Computed values

At the HSE06 on r2SCAN geometries level, an O atom (bonded to 2 Ga and 2 Zn; 2.77 Å from the defect) at an O vacancy (charge 0; the missing O was bonded to 1 In and 2 Ga; nearest metals Ga at 1.6 Å, Ga at 1.6 Å, In at 2.7 Å, Ga at 3.2 Å and Zn at 3.3 Å) in non-crystalline In–Ga–Zn oxide with [In]:[Ga]:[Zn] = 2:1:2 (remark: such values missed their lab check; a learned potential made the glass) shows a ¹⁷O NMR quadrupolar coupling parameter C_Q of -3.29 MHz.
According to r²SCAN, an O atom (bonded to 2 In and 1 Zn at 1.88 to 2.09 Å) in a-InGaZnO4 obtained at a quenching rate of 3 K ps⁻¹ (defect-free, quenched sample 8) (remark: such values missed their lab check; a learned potential made the glass) has a ¹⁷O NMR quadrupolar coupling parameter C_Q of 5.16 MHz and an EFG asymmetry parameter η of 0.52.